Calculated properties

Crystal & Space group & Theory & Remark & Energy of mixing from MgZnSe2 and MgZnTe2 in the P3m1 structure [meV/atom] \\
\hline
ordered Mg$_{0.5}$Zn$_{0.5}$Te$_{0.125}$Se$_{0.875}$ & Pm & PBEsol & doubtful: it includes the strain energy of another functional's geometry & 22.50 \\